First-principles data

H diffusion along the Σ13 (31-40)[0001] symmetric tilt grain boundary in hcp Ru | DFT-r2SCAN (remark: this method missed its lab check) | interstitial H E_m ∥ [0001]: 0.21 eV | interstitial H E_m ∥ [5-720]: 0.76 eV
H diffusion along the coincidence interface of Rh(111) with N-terminated wurtzite AlN(000-1), matched at 4:3 surface cells, rotated by 30°, AlN strained by -0.1% and -0.1% | DFT-r2SCAN (remark: this method missed its lab check; an idealized interface) | interstitial H E_m ∥ [-101]: 0.32 eV | interstitial H E_m ∥ [1-21]: 0.32 eV